KLiBaH4 [Cmcm] by r²SCAN => magnitude of the Li quadrupole coupling constant 0.114 MHz, maximum lithium nuclear quadrupole resonance (NQR) frequency 0.058 MHz, EFG Vzz (Ba) -3.51 ×10²¹ V/m², electric field gradient asymmetry η at the barium nucleus 0.30, magnitude of the Ba quadrupole coupling constant 20.0 MHz, maximum barium nuclear quadrupole resonance (NQR) frequency 10.2 MHz
orthorhombic BrC4ClN2S2 [Pnma] by r2SCAN+rVV10 => magnitude of the Cl quadrupole coupling constant 72.7 MHz, maximum chlorine nuclear quadrupole resonance (NQR) frequency 36.5 MHz
tetragonal AgBaGaMg2 [I4mm] by r²SCAN => magnitude of the Mg quadrupole coupling constant 5.64 MHz, maximum magnesium nuclear quadrupole resonance (NQR) frequency 1.63 MHz, EFG Vzz (Ag) -6.31 ×10²¹ V/m², electric field gradient asymmetry η at the silver nucleus 0.00, EFG Vzz (Ga) 4.38 ×10²¹ V/m², electric field gradient asymmetry η at the gallium nucleus 0.00
triclinic BaGa2GeSe6 (BGGSe) [P1] by r2SCAN+rVV10 => magnitude of the Ge quadrupole coupling constant 4.88 MHz, maximum germanium nuclear quadrupole resonance (NQR) frequency 0.794 MHz
orthorhombic LaN4NiZr2 [Cmcm] by r²SCAN => magnitude of the Ni quadrupole coupling constant 14.7 MHz, maximum nickel nuclear quadrupole resonance (NQR) frequency 7.77 MHz, EFG Vzz (Zr) 2.80 ×10²¹ V/m², electric field gradient asymmetry η at the zirconium nucleus 0.86, magnitude of the Zr quadrupole coupling constant 11.9 MHz, maximum zirconium nuclear quadrupole resonance (NQR) frequency 3.23 MHz
Cs2PaCl6 [P-3m1] by r2SCAN+rVV10 => magnitude of the Cl quadrupole coupling constant 5.28 MHz, maximum chlorine nuclear quadrupole resonance (NQR) frequency 2.77 MHz
hexagonal Au3BaPdPt [P-6m2] by r²SCAN => magnitude of the Pd quadrupole coupling constant 109 MHz, maximum palladium nuclear quadrupole resonance (NQR) frequency 32.6 MHz
Ba2SrSn2Sb4 [C2/m] by r2SCAN+rVV10 => magnitude of the Sr quadrupole coupling constant 12.2 MHz, maximum strontium nuclear quadrupole resonance (NQR) frequency 1.87 MHz, EFG Vzz (Sn) -11.4 ×10²¹ V/m², electric field gradient asymmetry η at the tin nucleus 0.51
tetragonal Al4La2Pt3Zn [P-4m2] by r²SCAN => magnitude of the Zn quadrupole coupling constant 8.97 MHz, maximum zinc nuclear quadrupole resonance (NQR) frequency 2.69 MHz
monoclinic Cl4KMnRb [P21/m] by r2SCAN+U+rVV10 => magnitude of the K quadrupole coupling constant 1.59 MHz, maximum potassium nuclear quadrupole resonance (NQR) frequency 0.850 MHz, EFG Vzz (Mn) 1.45 ×10²¹ V/m², electric field gradient asymmetry η at the manganese nucleus 0.41, magnitude of the Mn quadrupole coupling constant 11.5 MHz, maximum manganese nuclear quadrupole resonance (NQR) frequency 3.36 MHz
Ca12Cu6Ga [Im-3] by r²SCAN => magnitude of the Cu quadrupole coupling constant 17.2 MHz, maximum copper nuclear quadrupole resonance (NQR) frequency 8.61 MHz, EFG Vzz (Ga) 0.00 ×10²¹ V/m²
orthorhombic GaMg2N4P [Pmn21] by r²SCAN => magnitude of the Ga quadrupole coupling constant 13.6 MHz, maximum gallium nuclear quadrupole resonance (NQR) frequency 7.85 MHz, EFG Vzz (P) -0.87 ×10²¹ V/m², electric field gradient asymmetry η at the phosphorus nucleus 0.31
tetragonal Br4Cs2O2Os [I4/mmm] by r2SCAN+rVV10 => magnitude of the O quadrupole coupling constant 5.66 MHz, maximum oxygen nuclear quadrupole resonance (NQR) frequency 1.70 MHz, EFG Vzz (Br) 44.8 ×10²¹ V/m², electric field gradient asymmetry η at the bromine nucleus 0.09, magnitude of the Br quadrupole coupling constant 335 MHz, maximum bromine nuclear quadrupole resonance (NQR) frequency 168 MHz
LaMg2 [P6/mmm] by r²SCAN => magnitude of the Mg quadrupole coupling constant 3.51 MHz, maximum magnesium nuclear quadrupole resonance (NQR) frequency 1.05 MHz
orthorhombic CoNi14Pd [Amm2] by r²SCAN => magnitude of the Pd quadrupole coupling constant 8.45 MHz, maximum palladium nuclear quadrupole resonance (NQR) frequency 2.33 MHz
tetragonal Al2Cu4TiZn [I41/amd] by r²SCAN => magnitude of the Cu quadrupole coupling constant 8.59 MHz, maximum copper nuclear quadrupole resonance (NQR) frequency 4.39 MHz, EFG Vzz (Zn) 0.48 ×10²¹ V/m², electric field gradient asymmetry η at the zinc nucleus 0.00, magnitude of the Zn quadrupole coupling constant 1.41 MHz, maximum zinc nuclear quadrupole resonance (NQR) frequency 0.423 MHz